Q: What does rev-vdW-DF2 give for MoO2Br2* on Mo3Si(110) (Si-terminated) with 14.8 H per nm² pre-adsorbed (1.35 nm² cell) (remark: the layer rearranges into a higher form than its reference, and a lower one may exist)?
A: The shortest bond from adsorbate Mo to surface Si is 2.38 Å, the shortest bond from adsorbate Mo to surface Mo is 2.69 Å, the shortest bond from adsorbate Br to surface Mo is 2.88 Å, the shortest bond from adsorbate O to surface Si is 1.66 Å, the shortest bond from adsorbate O to surface Mo is 2.23 Å and the longest Mo-Br bond length within the adsorbate is 2.73 Å.